Calculations on trigonal AgAuI2 (space group P3m1) with PBE0@PBE yield a calculated smallest direct gap of 2.362 eV. Calculations on MnO (space group R-3m) with PBEsol yield a largest spin moment on one atom of 3.977 μB. When MnO (R-3m) is measured, the ordered moment is 4.7 μB (NaCl type, rhombohedrally distorted, for Mn). With PBE, we obtain for rhombohedral Al2CS (space group R3m) a formation energy of -0.48 eV per atom. Calculations on rhombohedral Pb4Sb2S5Te2 (space group R-3m) with HSE06 yield a calculated smallest direct gap of 0.643 eV.